First-principles data

compound  space group  system  functional  result
cubic silicon carbide  F-43m  in tension along [221], other stresses relaxed  r2SCAN  minimum phonon frequency over q-points commensurate with a small supercell at a tensile strain of 15% (excluding acoustic modes at Γ, imaginary given as negative) 7.89 THz
cubic zirconium nitride  Fm-3m  under a constant hydrostatic tension of 2 GPa, in tension along [111], other stresses relaxed, stress and strain counted from the hydrostatic state  r2SCAN  minimum phonon frequency over q-points commensurate with a small supercell at a tensile strain of 15% (excluding acoustic modes at Γ, imaginary given as negative) 2.19 THz; minimum phonon frequency over q-points commensurate with a small supercell at a tensile strain of 17.5% (excluding acoustic modes at Γ, imaginary given as negative) 1.37 THz